Computed values

When GaIn2Sb3 [C222] is calculated with PBE+D3, the atomic volume is 34 Å^3/atom.
When Fe2Y2O3S3 [P-4m2] is calculated with DFT-PBE, the calculated Eg is 0.0 eV.
We ran optB88-vdW on InAgAsCl [I2_12_12_1] (under biaxial strain of +2% in the (001) plane, other dimensions fixed) and found that its strain-induced change in total energy is 4.633 meV atom⁻¹ and its mean in-plane normal stress in the tension-positive convention is 1.236 GPa.
When SnSi3O8 [Pmm2] is calculated with DFT-PBE, the d_max from Si to its first coordination shell is 1.948 Å.